When B on Si's site next to F on C's site in 4H-SiC (P63mc) (4H polytype, charge 0, on the C site with 4 Si at 1.89 Å and the Si site with 4 C at 1.89 to 1.90 Å, atom: Si with 1 F at 1.64 Å and 3 C at 1.83 to 1.85 Å, 1.6 Å from the defect) is calculated with r2SCAN ΔSCF (remark: such values missed their lab check; the frozen core may make Si's shifts 10 to 20% too large), the core-level Si 2p binding-energy shift (relative to the same site in the perfect crystal) is 0.79 eV, the core-level Si 2p binding-energy shift (relative to the mean over Si's sites in the perfect crystal) is 0.77 eV, the initial-state part of the Si 2p shift (relative to the same site in the perfect crystal) is 0.60 eV and the final-state (screening) part of the Si 2p shift (relative to the same site in the perfect crystal) is 0.19 eV.
When the reaction MoOCl4 → MoOCl3* + Cl* on amorphous Al2O3 with 7.2 OH per nm² (1.11 nm² cell, gas at 10 Pa) is calculated with transition-state theory on rev-vdW-DF2//r2SCAN+rVV10 (remark: this method missed its lab check on sticking probabilities; includes a surface proton's move; one patch of a glass that a learned potential made; the saddle may be that of another motion; the slab has a lower form; with estimated vibrations), the log10 of the rate constant of the reaction from the adsorbed state in s⁻¹ (250 °C) is 2.4.
When the gas-phase abstraction SiH2Cl2 + SiH3 → SiH2Cl + SiH3Cl is calculated with ωB97M-V//ωB97X-D3(BJ), the Eckart tunneling factor at the highest transition state (100 °C) is 1, the Eckart tunneling factor at the highest transition state (200 °C) is 1, the Eckart tunneling factor at the highest transition state (300 °C) is 1 and the Eckart tunneling factor at the highest transition state (400 °C) is 1.
When *SiH2I2 → *SiH2I + *I on t-MoSi2(112) (tetragonal phase, Si-terminated) is calculated with rev-vdW-DF2 (remark: not checked against measurements), the reaction energy (each species adsorbed separately) is -1.33 eV.
We ran r2SCAN + T-matrix and Boltzmann transport on a Hf dopant on a Ga site (Hf_{Ga}) in ZnInGaO4 (indium gallium zinc oxide) (#160) (ordered structure, charge state +1, phonon-carrier scattering neglected, defect concentration 1×10²⁰ cm⁻³, directionally averaged) (remark: this method missed its lab check on dopants that give free carriers; the real, disordered material conducts heat much less well) and found that its lattice thermal conductivity at 300 K (with only the defect's mass change) is 21.7 W/(m K).
When the InF2⁻ + OH channel of dissociative attachment to InF2(OH) in the gas phase is calculated with r2SCAN-D4//ωB97X-D3(BJ) (remark: not checked against measurements), the thermochemical threshold energy at 0 K is 0.21 eV.
When wz-GaN:Mg,Sn with 4.17% Mg and 4.17% Sn as percentages of all cation sites (fully relaxed, single Ga44Mg2Sn2N48 SQS) is calculated with r2SCAN+rVV10 (remark: not checked against measurements), the longitudinal sound speed along c at open circuit is 8.02 km/s.
When a freestanding 1.01-nm-diameter nanowire oriented along the [100] direction of TaAs (tantalum arsenide) (#109) (wire stoichiometry Ta8As8, 16-atom 1D unit cell, axial current, 300 K, resolved by projection on spheres around the atoms) is calculated with DFT (r2SCAN) (remark: partly reconstructed from the ideal cut), the share of the ballistic conductance (on the undercoordinated atoms) is 70.0 %.
We ran r2SCAN+rVV10 on CoCp(CO)2 adsorbed on bare C54-TiSi2(001) (molecularly adsorbed at 0.64 per nm²) (remark: the thin slab distorts; the surface is metastable, as it has a lower form; at best metastable, as a reacted form is lower in r2SCAN+rVV10; a bond of the surface opens) and found that its deformation energy of the surface is 0.47 eV, its deformation energy of the adsorbate is 5.35 eV, its interaction energy of the deformed adsorbate and surface is -9.11 eV and its nonlocal dispersion term of the adsorption energy is -0.68 eV.
We ran r2SCAN + Boltzmann transport (3- and 4-phonon and isotope scattering) on zincblende indium arsenide (RTA, 300 K) (remark: the host's gap nearly or wholly closes in this functional) and found that its phonon frequency (below which 10% of the heat is carried) is 0.40 THz, its phonon frequency (below which 50% of the heat is carried) is 1.1 THz and its phonon frequency (below which 90% of the heat is carried) is 2.3 THz.
We ran PBE0-D3(BJ)/SMD//B3LYP-D4 on the Si-O bond-breaking step in the acid hydrolysis of borosilicate glass by aqueous H3O⁺ (cluster model SiF3-OB(OH)2) (1 M etchant, 3 more waters treated explicitly, associative channel) (remark: this method missed its lab check; no saddle was found, so a constrained structure stands in for it; probably too high, as the hydronium must stay beside the bond) and found that its Gibbs energy of the first transition state relative to the separated reactants (Si-O forms, 25 °C) is 47.7 kJ/mol.
When amorphous SiO2 with 2.1 OSiMe3 and 2.1 OH per nm², with adsorbed PH3 (molecularly adsorbed at 0.69 per nm²) is calculated with r2SCAN+rVV10 (remark: one small patch, and a learned potential made the glass; the surface is metastable, as it has a lower form), the shortest nonbonded distance from adsorbate P to surface O is 3.38 Å and the largest change in P-H bond length on adsorption is -0.003 Å.
We ran DFT (r2SCAN) on a Ga atom (bonded to 4 O; 3.97 Å from the defect) at interstitial H (charge -1; as H on metal; nearest metals Zn at 1.6 Å, Ga at 2.2 Å, Zn at 2.7 Å, Ga at 2.9 Å and In at 3.0 Å) in amorphous In-Ga-Zn-O (In:Ga:Zn = 1:3:2) (remark: not checked against measurements; a learned potential made the glass; usually not the lowest form at this charge; without the cell's charged background, about 0.2 eV higher per unit of positive charge; with the core hole its sign may differ) and found that its initial-state Ga 1s binding-energy shift (relative to its element's mean in the defect-free film) is 0.04 eV and its initial-state Ga 1s binding-energy shift (relative to the same atom without the defect) is 0.06 eV.
We ran r2SCAN+rVV10 on CoCp(CO)2 adsorbed on Mo(110), with half a layer of O in threefold hollows (2×1) (molecularly adsorbed at 0.89 per nm²) and found that its shortest bond from adsorbate C to surface Mo is 2.17 Å, its shortest bond from adsorbate O to surface Mo is 2.15 Å, its largest change in C-O bond length on adsorption is 0.162 Å, its largest change in Co-C bond length on adsorption is 0.106 Å and its largest change in C-C bond length on adsorption is 0.018 Å.
When the band of the Si-H stretch of SiH bonded to Ge and two Si (one mode per cell) at the reacting site after the step SiH2Cl2(g) → SiHCl2* + H* (at the two atoms of one dimer (bare Si and bare Ge)) on bare silicon (001) surface with a 2×1 reconstruction (2.4 nm² per periodic cell) is calculated with rev-vdW-DF2 (remark: not checked against measurements; the product may have lower forms), the infrared intensity (per cell, field normal to the surface) is 8.6 km/mol.
When an m-Hf0.5Zr0.5O2 (110) slab in vacuum (P21/c, 8 cation layers) (alternating Hf/Zr planes, under -1.5% in-plane biaxial strain, no adsorbates) is calculated with HSE06 on r2SCAN+rVV10 geometries (remark: not checked against measurements; the k-mesh can miss a band edge), the ionisation energy (face with the higher vacuum level) is 6.58 eV, the ionisation energy (face with the lower vacuum level) is 6.55 eV, the electron affinity (face with the higher vacuum level) is 1.52 eV, the electron affinity (face with the lower vacuum level) is 1.49 eV and the calculated band gap (counting any surface states) is 5.06 eV.